DFT results

Q: What does rev-vdW-DF2//r2SCAN+rVV10 give for the reaction Ru(EtCp)2 → C14H17Ru* + H* (by C-H scission, on the surface's metal atoms; Ru(EtCp)2 = bis(ethylcyclopentadienyl)ruthenium) at a full inhibitor layer of (dimethylamino)trimethylsilane (bound by SiMe3(NMe2) → SiC5H14N* + ½ H2; 2.0 per nm²) on bare tetragonal W₂N(001), β-Mo₂N-type (A = 1.46 nm² per cell) (remark: not checked against measurements; its electronic state is in doubt; the slab has a lower form)?
A: The reaction energy (from the separated reactants to the adsorbed products) is 0.44 eV.

Q: What does rev-vdW-DF2//r2SCAN+rVV10 give for the reaction [C4H9S]* + MoO2Cl2 → Cl* + [C4H9S]MoO2Cl* at a full inhibitor layer of butanethiol (bound by BuSH → C4H9S* + ½ H2; 5.9 per nm²), less one molecule per cell, on bare Mo(110) (1.54 nm² cell) (remark: not checked against measurements)?
A: The reaction energy (from the separated reactants to the adsorbed products) is -2.97 eV and the reaction energy (from the separated reactants to the separated products) is 1.07 eV.

Q: What does rev-vdW-DF2//r2SCAN+rVV10 give for the reaction [C3H3N2]* + HfCl4 → Cl* + [C3H3N2]HfCl3* at a full inhibitor layer of imidazole (bound by imidazole → C3H3N2* + ½ H2; 4.4 per nm²) on bare Ru(0001) (1.57 nm² cell) (remark: not checked against measurements)?
A: The reaction energy (from the separated reactants to the adsorbed products) is -1.45 eV.

Task: estimate the optB88-vdW//r2SCAN+rVV10 result for the reaction Ru(EtCp)(NC4H4) → Ru(EtCp)* + NC4H4* (Ru(EtCp)(NC4H4) = (ethylcyclopentadienyl)(pyrrolyl)ruthenium) on distorted cubic TaN(100), bare (A = 1.54 nm² per cell) (remark: not checked against measurements; a structure isn't fully relaxed; its electronic state is in doubt; the ideal slab's distortion is peculiar to this cell).
Answer: reaction energy (from the separated reactants to the adsorbed products) -3.50 eV